Computed values

Calculations on orthorhombic RbFeO<sub>2</sub> [Pbca, no. 61] with r2SCAN+U yield a formation energy relative to the convex hull of 0.0 meV atom⁻¹ and a ρ<sub>calc</sub> of 4.27 g/cm3. Calculations on monoclinic K<sub>5</sub>SbO<sub>5</sub> [C2, no. 5] with r2SCAN + SOC yield a magnitude of the valence-band spin splitting of 0.00 meV and a spin splitting of the conduction band of 0.00 meV. With r²SCAN, we obtain for tetragonal YTi<sub>2</sub>Si<sub>2</sub> [I4/mmm, no. 139] an atomic volume of 18.5 Å3/atom. With r²SCAN, we obtain for monoclinic La<sub>4</sub>PtSn [P2<sub>1</sub>/m, no. 11] an average Bader charge of La of 1.05 e, an average Bader charge of Pt of -2.27 e and an average Bader charge of Sn of -1.94 e.